rSCAN gives In₂Cd₂MgSiO₈ (Cm, no. 8) an electron effective mass of 0.25 mₑ.
DFT-PBE predicts that the (110) surface plane of TaHfC₂ (P4/mmm, no. 123) (film thickness 9.0 Å) has a N(E) within ~0.2 eV of E_F of 0.218 states/eV per atom.
DFT-PBE gives the (100) surface plane of bronze-phase titanium(IV) oxide (film thickness 11.8 Å) an electron affinity (EA) of 4.72 eV. Experimentally, TiO2 (rutile, P42/mnm) has an electron affinity of 4 eV (single crystal, vacuum-reduced n-type, derived using Au work function 4.9 eV, Au Schottky barrier height).
DFT-r2SCAN gives ordered W₀.₅Mo₀.₅STe (Cm, no. 8) a reciprocal of the direction-averaged inverse hole effective mass of 0.896 mₑ.
DFT-PBEsol predicts that TiZrPbSnO₆ (R3m, no. 160) (remark: doubtful: the cell and its end members may not have kept one structure) has an excess enthalpy over a mechanical mixture of R3m Pb₂ZrTiO₆ and R3m Sn₂ZrTiO₆ of 4.230 meV/atom.
r2SCAN+D3(BJ)-ATM predicts that ordered Al₀.₇In₀.₁Ga₀.₂P (Pm, no. 6) (remark: doubtful: it includes the strain energy of another functional's geometry) has an enthalpy of formation of -0.64 eV atom⁻¹.
DFT-PBEsol predicts that a V_{B}× center in InBAl₂Sb₄ (Pmm2, no. 25) (32 atoms per supercell) has a mean outward relaxation of the nearest neighbours around the defect of -0.058 Å and a largest displacement of a host atom of 0.259 Å.
SevenNet-0 (machine-learned potential) gives an As_{C} center in Fe₂Li₂CS (P4mm, no. 99) (1 out of 4) (remark: doubtful: it relaxed to a cell whose proportions differ from the given one's by over 8%) a ΔE_sub of -1.78 eV.